Simulation summary

vacancy-ordered double perovskite Cs$_2$SnCl$_6$ (Fm-3m) was studied in PBE, where its theoretical VBM–CBM gap equals 2.7 eV. Measurements on it find a band gap of 3.9 eV (vacancy-ordered double perovskite).
BaSrPt$_2$As$_2$ (P-3m1) ((3,3) superlattice) was studied in LDA, where its theoretical VBM–CBM gap equals 0.0 eV.
Mg$_6$O$_4$SeS (P-3m1) ((1,1) superlattice) was studied in HSE03, where its theoretical VBM–CBM gap equals 0.0 eV.
An isolated sheet of TaSe$_2$ (parallel bilayer, Se-on-Se stacking) was studied in LDA, where its theoretical VBM–CBM gap equals 0.0 eV.